rhodium (Rh) in #225, free-standing (100) slab, 0.76 nm thick,, 4 atomic layers, with 6.9 N atoms/nm² adsorbed in an ordered layer on the top face, 300 K, current along [011] / RPBE on rescaled r²SCAN geometries (remark: not checked against measurements) / ballistic conductance per width 12.4 G₀/nm / ballistic conductance per cross-sectional area 1.24 ×10¹⁵ S/m² / ratio to the bulk's ballistic conductance per area 0.549 / ratio to the bulk's conductivity (at the same constant relaxation time) 0.337
copper dialuminide (CuAl2) in #140, free-standing (110) slab, 0.99 nm thick,, 9 atomic layers, both faces Al-terminated and cut 1.35 Å above the next Al layer, 300 K, current along [1-1-1] / PBEsol on rescaled r²SCAN geometries (remark: not checked against measurements) / ballistic conductance per width (Fermi level shifted by -0.2 eV) 12.9 G₀/nm / ballistic conductance per width (Fermi level shifted by -0.1 eV) 12.1 G₀/nm / ballistic conductance per width (Fermi level shifted by +0.1 eV) 12.7 G₀/nm / ballistic conductance per width (Fermi level shifted by +0.2 eV) 11.0 G₀/nm
tungsten disilicide (WSi2) in #139, free-standing (101) slab, 0.59 nm thick,, 6 atomic layers, both faces Si-terminated and cut 0.99 Å above the next W layer, 300 K, current along [1-1-1] / r2SCAN meta-GGA (remark: not checked against measurements) / ballistic conductance per width (Fermi level shifted by -0.2 eV) 5.31 G₀/nm / ballistic conductance per width (Fermi level shifted by -0.1 eV) 5.55 G₀/nm / ballistic conductance per width (Fermi level shifted by +0.1 eV) 5.21 G₀/nm / ballistic conductance per width (Fermi level shifted by +0.2 eV) 4.22 G₀/nm
RhAl in Pm-3m, free-standing 0.63 nm thick (110) film, 3 atomic layers, 300 K, current along [1-10] / PBEsol on rescaled r²SCAN geometries (remark: not checked against measurements) / ballistic conductance per width 5.47 G₀/nm / ballistic conductance per cross-sectional area 0.672 ×10¹⁵ S/m² / ratio to the bulk's ballistic conductance per area 1.59 / ratio to the bulk's conductivity (at the same constant relaxation time) 1.16
scandium trialuminide (Al3Sc) in #221, free-standing (111) slab, 0.71 nm thick,, 3 atomic layers, with 3.5 Cl atoms/nm² adsorbed in an ordered layer on the top face, 300 K, current along [1-21] / r2SCAN meta-GGA (remark: not checked against measurements) / ballistic conductance per width 2.85 G₀/nm / ballistic conductance per cross-sectional area 0.312 ×10¹⁵ S/m² / ratio to the bulk's ballistic conductance per area 0.555 / ratio to the bulk's conductivity (at the same constant relaxation time) 0.204
molybdenum phosphide (MoP) in #187, free-standing (11-20) slab, 1.78 nm thick,, 11 atomic layers, 300 K, current along [0001] / RPBE on rescaled r²SCAN geometries (remark: not checked against measurements; functionals differ widely on its moments) / ballistic conductance per width 11.6 G₀/nm / ballistic conductance per cross-sectional area 0.501 ×10¹⁵ S/m² / ratio to the bulk's ballistic conductance per area 0.680 / ratio to the bulk's conductivity (at the same constant relaxation time) 0.317
Mo in Im-3m, free-standing 0.91 nm thick (111) film, 10 atomic layers, 300 K, current along [1-21] / PBEsol on rescaled r²SCAN geometries (remark: not checked against measurements) / ballistic conductance per width (Fermi level shifted by -0.2 eV) 8.53 G₀/nm / ballistic conductance per width (Fermi level shifted by -0.1 eV) 7.76 G₀/nm / ballistic conductance per width (Fermi level shifted by +0.1 eV) 7.25 G₀/nm / ballistic conductance per width (Fermi level shifted by +0.2 eV) 6.18 G₀/nm
cobalt aluminide (CoAl) in #221, free-standing (111) slab, 1.22 nm thick,, 15 atomic layers, both faces Al-terminated, 300 K, current along [1-21] / r²SCAN on rescaled PBEsol geometries (remark: not checked against measurements) / ballistic conductance per width 8.82 G₀/nm / ballistic conductance per cross-sectional area 0.559 ×10¹⁵ S/m² / ratio to the bulk's ballistic conductance per area 1.45 / ratio to the bulk's conductivity (at the same constant relaxation time) 1.07
Ru in P63/mmc, free-standing 0.7 nm thick (10-10) film, 6 atomic layers, both faces Ru-terminated and cut 0.78 Å above the next layer, with 8.7 O atoms/nm² adsorbed in an ordered layer on the top face, 300 K, current along [0001] / PBEsol on rescaled r²SCAN geometries (remark: not checked against measurements; functionals differ widely on its moments) / ballistic conductance per width (Fermi level shifted by -0.2 eV) 5.69 G₀/nm / ballistic conductance per width (Fermi level shifted by -0.1 eV) 5.58 G₀/nm / ballistic conductance per width (Fermi level shifted by +0.1 eV) 7.11 G₀/nm / ballistic conductance per width (Fermi level shifted by +0.2 eV) 6.57 G₀/nm
iridium (Ir) in #225, free-standing (110) slab, 1.09 nm thick,, 8 atomic layers, with 9.5 F atoms/nm² adsorbed in an ordered layer on the top face, 300 K, current along [001] / r2SCAN meta-GGA (remark: not checked against measurements; magnetic here, unlike the bulk, perhaps spuriously; functionals differ widely on its moments) / ballistic conductance per width 11.5 G₀/nm / ballistic conductance per cross-sectional area 0.820 ×10¹⁵ S/m² / ratio to the bulk's ballistic conductance per area 0.406 / ratio to the bulk's conductivity (at the same constant relaxation time) 0.182 / share of the ballistic conductance in the majority spin channel 51 %
RuAl in Pm-3m, free-standing 1.04 nm thick (100) film, 7 atomic layers, both faces Al-terminated, with 5.6 Cl atoms/nm² adsorbed in an ordered layer on the top face, 300 K, current along [010] / RPBE on rescaled r²SCAN geometries (remark: not checked against measurements) / ballistic conductance per width 10.3 G₀/nm / ballistic conductance per cross-sectional area 0.754 ×10¹⁵ S/m² / ratio to the bulk's ballistic conductance per area 0.608 / ratio to the bulk's conductivity (at the same constant relaxation time) 0.475 / ratio to the clean film's ballistic conductance (along the same crystal direction) 1.01
ruthenium monosilicide (RuSi) in #221, free-standing (100) slab, 1.9 nm thick,, 13 atomic layers, both faces Si-terminated, 300 K, current along [011] / RPBE on rescaled r²SCAN geometries (remark: not checked against measurements) / ballistic conductance per width (Fermi level shifted by -0.2 eV) 14.3 G₀/nm / ballistic conductance per width (Fermi level shifted by -0.1 eV) 15.3 G₀/nm / ballistic conductance per width (Fermi level shifted by +0.1 eV) 14.1 G₀/nm / ballistic conductance per width (Fermi level shifted by +0.2 eV) 12.1 G₀/nm